Simulation summary

Q: What does r²SCAN+rVV10 give for γ-bromoform (CHBr3)?
A: The formation energy is 0.04 eV/atom.

Q: What does DFT-r2SCAN give for LiBa2NpO6 in #225?
A: The formation energy is -2.94 eV/atom.

Q: What does DFT-PBE give for Na4CO4 in #121?
A: The volume is 14.9 Å³/atom.

Q: What does r²SCAN+U+rVV10 give for Ca2MnSbO6 in P21/c?
A: The largest atomic moment is 3.34 μB, the magnetisation is 0.00 T and the lead of parallel spins over the best other order is -2 meV per magnetic atom.